| formula | case | method | remark | result |
|---|---|---|---|---|
| hydrogen-passivated (2×1) reconstruction of the silicon (001) surface, outside the reaction site | reaction GeH3CH3(g) → GeH2CH3* + H* (dissociative adsorption) at the two atoms of one dimer (bare Si and bare Si), 2.36 nm² cell | transition-state theory on rev-vdW-DF2//r2SCAN+rVV10 | r2SCAN+rVV10 missed its lab check on barriers | decadic logarithm of the rate per available site in 1/s, from the gas phase over the barrier, at 1 Torr and 400 °C 2.4; decadic logarithm of the rate per available site in 1/s, from the gas phase over the barrier, at 1 Torr and 600 °C 2.2; decadic logarithm of the rate per available site in 1/s, from the gas phase over the barrier, at 1 Torr and 800 °C 2.2; decadic logarithm of the rate per available site in 1/s, from the gas phase over the barrier, at 1 Torr and 1000 °C 2.2; base-10 logarithm of the rate constant (s⁻¹) at 400 °C, with the adsorbed state as the initial state 9.7; base-10 logarithm of the rate constant (s⁻¹) at 600 °C, with the adsorbed state as the initial state 10.2 |
| bare Ru(0001) surface | reaction C2H5O* + H2 → EtOH + H* at a full inhibitor layer of ethanol (bound by EtOH → C2H5O* + ½ H2; 5.7 per nm²), 1.57 nm² cell | optB88-vdW//r2SCAN+rVV10 | r2SCAN+rVV10 missed its lab check on layers' densities and losses; a barrierless path may exist; a higher saddle may lie on the way; includes a rearrangement of the surface; the adsorbed molecule has a nearly broken bond | surface reaction barrier starting from the adsorbed state 0.29 eV |
| aqueous half-reaction [CuO(H2O)4]⁺ + H2O + H⁺ + e⁻ ⇌ [Cu(OH)(H2O)5]⁺ | - | ωB97M-V/C-PCM//B3LYP-D4 with no outer waters | the same calculation in ωB97M-V/SMD missed its lab check | standard reduction potential vs. SHE 2.45 V |
| neutral Sc atom interacting with a neutral Os atom in vacuum | lowest electronic state found, positive if the Os end is positive | scalar-relativistic r2SCAN | - | μ(R = 0.7 Å) -2.06 D; μ(R = 0.8 Å) -1.54 D; μ(R = 0.9 Å) -1.67 D; μ(R = 1 Å) -2.27 D; μ(R = 1.1 Å) -3.03 D; μ(R = 1.2 Å) -3.74 D |
| monoclinic Ga2O3 | Ge_Ga-V_Ga pair, charge 0, spin 1, on the Ga site with 4 O at a mean 1.84 Å and the Ga site with 4 O at a mean 1.84 Å, about C2h symmetry, nucleus: Ge with 6 O at 1.90 to 1.93 Å, part of the defect, 3.72 Å from the atom with the most spin | PBEsol on HSE06 geometries | the isotropic part lacks core polarization | isotropic ⁷³Ge hyperfine constant 1.14 MHz; uniaxial part (A∥ − A_iso)/2 of the Ge-73 hyperfine tensor -0.05 MHz |
| fluorinated anatase TiO2(101) with an F coverage of 10.3 nm⁻² | reaction Ti* + 4 F* + 3 HCl(g) → Ti vacancy + TiFCl3(g) + 3 HF(g) at a top Ti atom (originally bonded to 4 O and 2 F), 1.16 nm² cell | rev-vdW-DF2//r2SCAN+rVV10 | r2SCAN+rVV10 missed its lab check on which materials etch | ΔE_rxn per atom removed (overall reaction) 3.56 eV |
| gas-phase dissociative electron attachment e⁻ + MoCpH → MoCp⁻ + H | - | ωB97M-V//ωB97X-D3(BJ) | not checked against measurements; a ground state's spin is unsure | minimum energy thermochemically required for the reaction at 0 K 2.17 eV |
| non-crystalline Nb2O5 | one He atom, at one cell's lowest site, centred 2.77 Å from the nearest atom of the undisturbed glass, closest contact He to O 2.80 Å | r2SCAN+rVV10 | not checked against measurements; a learned potential made the glass | energy of solution from the gas phase (negative if energetically favourable) -0.04 eV; E_sol(with ZPE) − E_sol(without ZPE) 0.03 eV |